Simulation summary

[DFT-r2SCAN] Th2O2NH (P-4m2): compression modulus = 160 GPa
[DFT-HSE06] kononovite (NaMg(SO4)F): theoretical E_gap = 7.78 eV
[DFT-r2SCAN] Na2PtPb4 (P4/mmm, No. 123): V/N = 27.0 A^3/atom
[DFT-r2SCAN] HfFe3B2 (P6/mmm), no spin: formation enthalpy = -0.22 eV per atom
[DFT-PBE] Li4BO2I3 (Cm): volumetric mass density = 2.98 g/cm^3, decomposition energy ΔEd (compound minus competing phases) = 52 meV/atom, E_coh = 3.93 eV per atom
[r2SCAN+U] Ca2CrTaO6 (P21/c): volumetric mass density = 5.92 g/cm^3, decomposition energy ΔEd (compound minus competing phases) = -37 meV/atom
[DFT-r2SCAN] Os2Be2Si (I4/mmm, No. 139): formation enthalpy = -0.08 eV per atom
[DFT-PBE] PdI4Cl2 (I41md): formation enthalpy = -0.21 eV per atom